{"formula": "hydroxylated (101) face of α-cristobalite SiO2 with 4.9 OH nm⁻² present as single silanols", "case": "band of the torsion of OH bonded to Si (one mode per cell) at the reacting site before the step O-MoCl4* + H2O → O-MoCl3(OH)* + HCl (earlier: MoCl5 binds at O-H and loses Cl as HCl), cell area 1.6 nm²", "xc": "r2SCAN+rVV10", "remark": "not checked against measurements", "infrared intensity (per cell, field normal to the surface) [km/mol]": 2.1}
{"formula": "unmodified cobalt (0001)", "case": "ordered monolayer of the phosphonic acid C8H19O3P (R-PO(OH)2 → RPO3* + H2, R = octyl), 3.81 × 10¹⁴ molecules/cm², 1 per cell", "xc": "rev-vdW-DF2", "remark": "this kind of calculation missed its lab check; such tilts were far too large", "tilt of the tails from the surface normal [degrees]": 47}